DFT results

| compound | space group | case | lab value | theory | remark | computed band gap [eV] |
|---|---|---|---|---|---|---|
| La-Pd-Al compound LaPd$_{4}$Al$_{3}$ | C2/m, no. 12 | (0001) biaxial strain, ε = +2% | - | HSE06 hybrid DFT | - | 0.00 |
| TiNbPb2As2 | P4mm | - | - | HSE06 hybrid DFT | - | 0.00 |
| Pt-Ir-Cu-Al compound Pt$_{3}$Ir$_{2}$CuAl$_{6}$ | Cmmm, no. 65 | in the unit cell of Pt$_{3}$Ni$_{2}$CuAl$_{6}$ | - | DFT-LDA | - | 0.00 |
| Y-Fe compound YFe$_{2}$ | Fd$\bar{3}$m, no. 227 | - | - | PBEsol+SOC | - | 0.00 |
| BNH2 | P43212 | at 0.5 GPa | - | HSE06+D3(BJ) | - | 6.26 |
| Fe2Si | P-3m1 | no spin | - | HSEsol | doubtful | 1.24 |
| C$_{6}$Cl$_{2}$N$_{2}$S$_{4}$ | P2$_{1}$/c, no. 14 | - | - | HSE06+D3 | - | 1.48 |
| HfTi$_{3}$C$_{3}$Si | R3m, no. 160 | -0.5% uniaxial deformation along [0001] | - | r2SCAN meta-GGA | - | 0.00 |
| Sn$_{3}$SeTe$_{2}$ | I4/mmm, no. 139 | +1% uniaxial deformation along [001] | - | WC | - | 0.00 |
| Fe$_{2}$Si$_{8}$As$_{3}$P$_{5}$ | P1, no. 1 | P1-ordered, unlike-pair fraction 47% | - | HSEsol | - | 1.74 |
| Ga$_{4}$SeS$_{3}$ | Cm, no. 8 | - | - | r2SCAN0 | - | 3.04 |
| La2NTeF | C2/m | - | - | SG4 | - | 1.42 |
| PbGe$_{2}$Br$_{6}$ | C2/m, no. 12 | - | - | HSE06 hybrid DFT | - | 3.01 |
| CrFe3 | Pmmn | - | - | r2SCAN meta-GGA | - | 0.00 |
| Mn-Cu-Al compound MnCu$_{14}$Al | P4/mmm, no. 123 | - | - | r2SCAN meta-GGA | - | 0.00 |
| Hg$_{4}$SSe$_{2}$Te | R3m, no. 160 | (10$\bar{1}$0) biaxial strain, ε = +0.75% | - | DFT (PBEsol) | - | 0.00 |
| calcium carbonate (CaCO$_{3}$) | Pmmn, no. 59 | in the unit cell of SrCO$_{3}$ | - | mTASK | - | 6.30 |
| vanadium molybdenum oxide (V$_{2}$MoO$_{8}$) | Cmm2, no. 35 | +0.75% uniaxial deformation along [100] | - | evGW0@PBEsol | doubtful: differences from other cells or methods may come from unequal k-meshes, smearings or other settings | 2.44 |
| Cu$_{4}$Sb$_{6}$N$_{12}$O | I$\bar{4}$3m, no. 217 | - | - | DFT-LDA | - | 0.00 |
| zirconium(IV) molybdate (ZrMo$_{2}$O$_{8}$) | C2/m, no. 12 | +1.6% uniaxial deformation along [001] | - | DFT-LDA | - | 2.90 |
| MnIn$_{2}$S$_{2}$Se$_{2}$ | C2, no. 5 | up-up-down spin configuration | - | DFT (PBEsol) | - | 0.75 |
| Mg2Ge | Pnma | +1.6% biaxial strain in the (001) plane | unstrained Mg2Ge (antifluorite, Fm-3m): band gap = 0.54 eV (298 K) | TASK | - | 0.00 |
| C$_{2}$H$_{8}$FN$_{4}$O$_{4}$P | Cc, no. 9 | -1.6% uniaxial deformation along [001] | - | DD-r2SCANH | - | 9.28 |
| VPt$_{2}$S$_{4}$Te$_{2}$ | C2/m, no. 12 | - | - | MVS | - | 0.00 |
| titanium aluminum tin carbide (Ti$_{6}$AlSnC$_{2}$) | Fm$\bar{3}$m, no. 225 | - | - | HISS | - | 0.00 |
| strontium titanium trioxide (SrTiO$_{3}$) | P4mm, no. 99 | - | SrTiO3 (cubic perovskite, Pm-3m): band gap = 3.25 eV | DFT-LDA | - | 1.88 |
| Ba-Ag-Zn-Pb compound BaAg$_{2}$ZnPb | Imm2, no. 44 | - | - | r2SCAN+SOC | - | 0.00 |
| gadolinium cobalt lead silicide (GdCoPbSi$_{2}$) | Fmm2, no. 42 | - | - | HISS | - | 0.00 |
| cadmium mercury zinc telluride (Cd$_{3}$Hg$_{2}$ZnTe$_{6}$) | P3m1, no. 156 | (0001) biaxial strain, ε = +0.8% | - | DFT-LDA | - | 0.00 |
| In$_{3}$Se$_{2}$S$_{2}$ | C2/m, no. 12 | - | - | DFT (PBEsol) | - | 0.00 |
| Zr3Si5C8 | P3m1 | - | - | DFT (PBEsol) | - | 0.74 |
| Hf$_{4}$SnS$_{8}$Te$_{2}$ | P3m1, no. 156 | - | - | HSE03 | - | 0.00 |